Computed values

r²SCAN predicts that Mo replacing W (Mo_W) in Rb3NaW2O8 (P-3m1) (1 in 6) has a lattice parameter a of 6.145 angstrom, a lattice parameter c of 7.901 angstrom, an average distance from the impurity site to the 4 nearest atoms of 1.770 angstrom and a relative change in volume per atom of -0.138 %.